Calculated properties

With an optimally tuned hybrid (PBE-based, with a spin-orbit correction), we obtain for Mg2HfO4 (space group Imma) a calculated excess of the least direct gap over the band gap, by the optimally tuned hybrid of 0.01 eV.
With an optimally tuned hybrid (PBE-based, with a spin-orbit correction), we obtain for SnIBr (space group Pnma) a calculated excess of the least direct gap over the band gap, by the optimally tuned hybrid of 0.04 eV.
Calculations on cubic BaZrO$_3$ with an optimally tuned hybrid (PBE-based, with a spin-orbit correction) yield a calculated excess of the least direct gap over the band gap, by the optimally tuned hybrid of 0.22 eV.
With an optimally tuned hybrid (PBE-based, with a spin-orbit correction), we obtain for rubidium strontium germanide (Rb$_2$SrGe$_4$) (space group R3m) a calculated excess of the least direct gap over the band gap, by the optimally tuned hybrid of 0.16 eV.
With an optimally tuned hybrid (PBE-based, with a spin-orbit correction), we obtain for Bi$_4$Ge$_3$O$_{12}$ (space group I-43d) a calculated excess of the least direct gap over the band gap, by the optimally tuned hybrid of 0.05 eV.
With an optimally tuned hybrid (PBE-based, with a spin-orbit correction), we obtain for RuPSe (space group P2$_1$/c) a calculated excess of the least direct gap over the band gap, by the optimally tuned hybrid of 0.16 eV.
Calculations on thallium chloride (TlCl) (space group P2$_1$3) with an optimally tuned hybrid (PBE-based, with a spin-orbit correction) yield a calculated excess of the least direct gap over the band gap, by the optimally tuned hybrid of 0.10 eV.
With an optimally tuned hybrid (PBE-based, with a spin-orbit correction), we obtain for defect chalcopyrite ZnIn$_2$Se$_4$ a calculated excess of the least direct gap over the band gap, by the optimally tuned hybrid of 0.00 eV.
With an optimally tuned hybrid (PBE-based, with a spin-orbit correction), we obtain for Hg$_3$S$_2$I$_2$ (space group I2$_1$3) a calculated excess of the least direct gap over the band gap, by the optimally tuned hybrid of 0.04 eV.
Calculations on Cs$_2$MgBrCl$_3$ (space group Pnma) with an optimally tuned hybrid (PBE-based, with a spin-orbit correction) yield a calculated excess of the least direct gap over the band gap, by the optimally tuned hybrid of 0.00 eV.
With an optimally tuned hybrid (PBE-based), we obtain for KF·2H$_2$O (space group Pmc2$_1$) a calculated excess of the least direct gap over the band gap, by the optimally tuned hybrid of 0.22 eV, a tuned share of exact exchange at short range of 45.4 % and a spread of the Wannier function that it's tuned on of 0.88 Å².
With an optimally tuned hybrid (PBE-based, with a spin-orbit correction), we obtain for BiSeI (space group P3m1) a calculated excess of the least direct gap over the band gap, by the optimally tuned hybrid of 0.00 eV.